rhombohedral PtNiO3(0001) (R-3)
functional: r²SCAN
ionization energy: 5.5 eV

orthorhombic Sc4As3Te (Cmmm)
functional: r²SCAN+rVV10, for the best-conducting or the mean polarisation
remark: above a zero of ε1 at 0.87 eV that is too damped to count
energy of the lowest-lying plasmon mode for the most conducting or the mean polarization: 17.29 eV

Li2VHO2 (P-3m1)
functional: r²SCAN
density: 3.13 g cm⁻³
formation energy ΔEcp relative to the most competing phases: 6 meV per atom
E_coh: 4.49 eV/atom

orthorhombic AlGe (Pbca), temperature: 300
functional: Boltzmann equation in the hybrid HSE06
remark: k-mesh untested
average κL at 300 K (HSE06, BTE): 6.45 W/m·K
lattice thermal conductivity along the least conductive direction at 300 K (BTE, HSE06): 5.15 W/m·K
lattice thermal conductivity anisotropy ratio κ_max/κ_min at 300 K (BTE, HSE06): 1.42

rhombohedral WV2ZnO6 (R3)
functional: r²SCAN+U
density: 6.67 g cm⁻³
formation energy ΔEcp relative to the most competing phases: 128 meV per atom

tetragonal Ir3Co2Fe3 (P4mm)
functional: r²SCAN
G: 109 GPa
Young's modulus: 282 GPa

rhombohedral ZrBaCl6 (R-3)
functional: r²SCAN+rVV10
bulk elastic modulus: 19 GPa

tetragonal MgSb2 (I4122), temperature: 300
functional: r²SCAN+rVV10
largest eigenvalue of κ_lat (r2SCAN, phonon BTE, T = 300 K): 4.23 W/m·K
direction-averaged phonon thermal conductivity of the isotopically pure crystal at 300 K from the Boltzmann transport equation with r2SCAN: 3.50 W/m·K
fractional four-phonon contribution to the inverse lifetime of heat-carrying phonons at 300 K from Boltzmann transport theory at the r2SCAN level: 11.5 %
phonon mean-free-path at a normalised accumulated thermal conductivity of 0.5 at 300 K (Peierls–Boltzmann equation, r²SCAN): 51.9 nm
lattice contribution to the thermal conductivity along a at 300 K (Boltzmann transport, r2SCAN functional): 3.08 W/m·K
r2SCAN lattice thermal conductivity κL in the b direction at 300 K from the phonon Boltzmann equation: 3.08 W/m·K